Computed values

[transition-state theory on r²SCAN+rVV10] amorphous HfO2 with 6.7 OH/nm², inhibitor layer of diethyl sulfide (bound by Et2S → Et2S*), 1.19 nm² slab cell, inhibitor loading 0.8 molecules/nm² (remark: this method missed its lab check on layers' densities and losses; one patch of a glass that a learned potential made; this layer may not form): log10 of the molecular desorption rate constant in s⁻¹ at 150 °C = 3.8, log10 of the molecular desorption rate constant in s⁻¹ at 250 °C = 6.4, log10 of the molecular desorption rate constant in s⁻¹ at 350 °C = 8.0, log10 of the molecular desorption rate constant in s⁻¹ at 450 °C = 9.2